DFT results

## grain-boundary diffusion of O along the (20-21)[1-210] symmetric tilt boundary of hcp Ru
r2SCAN results
remark: this method missed its lab check
energy of O in the substitutional position above its ground-state configuration there: 0.19 eV
relative energy of interstitial O, referenced to the most stable O state there: 0.00 eV